Computed values

Calculations on defect complex of an oxygen vacancy and an added nitrogen atom near the a-SiO$_2$/a-InGaZnO$_4$ heterointerface (at a depth of 3.3 Å in amorphous InGaZnO$_4$ from interface 1) with TASK (remark: one site in one model; a metastable level in HSE06; includes a wider rearrangement of the stack; its depth differs with its charge; the same calculation in HSE06 missed its lab check) yield a transition level above valence band of amorphous InGaZnO4 (+1/0) of 1.26 eV.
With TASK, we obtain for defect complex of an oxygen vacancy and an added chlorine atom near the a-Al$_2$O$_3$/a-InGaZnO$_4$ heterointerface (at a depth of 6.4 Å in amorphous InGaZnO$_4$ from interface 1) (remark: one site in one model; one charge is only metastable; the glass itself may hold the carrier; includes a wider rearrangement of the stack; the same calculation in HSE06 missed its lab check) a transition level above valence band of amorphous InGaZnO4 (+3/+2) of -0.03 eV.